formula & space group & system & theory & remark & result \\
\hline
barium titanium fluoride Ba$_{25}$TiF$_{54}$ & P1 & - & DFT-r2SCAN & - & energy of formation -4.1 eV/atom \\
Rb$_3$Na(TeO$_3$)$_2$(0001) slab & P$\bar{3}$ & against: Si & HSE06, as a correction to r2SCAN+rVV10 & - & ionisation energy by HSE06 4.98 eV; electron affinity by HSE06 0.19 eV \\
BaSr$_2$La$_9$Cu$_6$N$_{12}$ & Amm2 & - & DFT-r2SCAN & - & net moment 0.0 μB/atom \\
IrGaGe & R-3m & - & DFT-PBEsol & - & density 10.88 g/cm³; energy above competing phases 140 meV/atom; states at Fermi level 0.55 per eV per atom \\
Mo$_3$(P$_2$O$_7$)$_2$ & P1 & - & r2SCAN+U & - & net moment 0.0 μB/atom \\
manganese cobalt nickel germanide MnCoNiGe & P4/nmm & - & DFT-r2SCAN & - & bulk modulus 184 GPa \\
rubidium cadmium bromide & Pnma & - & r2SCAN+rVV10 & - & shear modulus 11 GPa; Young's modulus 28 GPa \\
strontium peroxide & P3$_1$21 & - & DFT-r2SCAN & - & net moment 0.0 μB/atom \\
monoclinic AgSeO3 & C2/m & - & vdW-DF-cx & - & density 4.91 g/cm³; energy above competing phases 27 meV/atom; states at Fermi level 0.34 per eV per atom \\
TaW$_2$MoTcO$_{15}$ & R3c & - & DFT-r2SCAN & - & density 6.13 g/cm³; energy above competing phases 61 meV/atom; cohesive energy 6.05 eV/atom \\
GaAsO4 & Pnma & (110) surface & band alignment in G0W0 (on r2SCAN's bands) & about 1.0 eV more on a face of like energy & ionisation energy by G0W0 9.68 eV; electron affinity by G0W0 at the most stable face 4.14 eV \\
silver magnesium indium telluride AgMgInTe$_3$ & C222$_1$ & - & r2SCAN+rVV10 & - & net moment 0.0 μB/atom \\
ReAlGe & Cmcm & (001) surface & the study of a molecule's splitting in DFT (r2SCAN, on a path from the gas that only a learned potential relaxed) & on (001) & barrier to splitting gaseous H2 in r2SCAN 0 eV \\
barium platinum gallium oxide BaPtGaO & P4/nmm & - & DFT-r2SCAN & - & net moment 0.0 μB/atom \\
Dy2Ge2O7 & Fd-3m & (111) surface & DFT-r2SCAN & may be polar & surface energy 1.8 J/m2 \\
zirconium gallium aluminum germanide ZrGaAlGe & I$\bar{4}$m2 & - & DFT-r2SCAN & - & shear modulus 60 GPa; Young's modulus 152 GPa \\
Nb$_2$CoOsSn$_2$ intermetallic & I$\bar{4}$2d & (102) slab & DFT-r2SCAN & - & surface energy 2.0 J/m2 \\
Co$_2$Rh intermetallic & I4/mmm & (116) slab & DFT-r2SCAN & - & work function 4.6 eV \\
lanthanum aluminum oxide La$_3$AlO$_6$ & Cmc2$_1$ & (110) slab & DFT-r2SCAN & - & semilocal ionisation energy 5.00 eV; semilocal electron affinity 0.28 eV \\
cadmium beryllium sulfide CdBeS$_2$ & I$\bar{4}$2d & phosphorus on the sulfur site & the study of a defect (r2SCAN+rVV10, along one configuration coordinate) & - & room-temperature width of the acceptor's emission band 0.36 eV; defect's Huang-Rhys factor 8.5 \\
InGa2O3N & Cc & - & DFT-HSE06 & - & net moment 0.0 μB/atom \\
ErScNi intermetallic & P$\bar{6}$2m & (11$\bar{2}$1) slab, no spin & DFT-r2SCAN & - & surface energy 1.3 J/m2 \\
Bi$_2$W$_4$Se$_5$S$_3$Br$_3$Cl$_3$ & P3 & - & DFT-r2SCAN & - & calculated band gap 1.4 eV \\
thallium yttrium bismuth oxide TlY$_2$BiO$_7$ & P$\bar{1}$ & - & DFT-HSE06 & - & calculated least direct gap 2.71 eV \\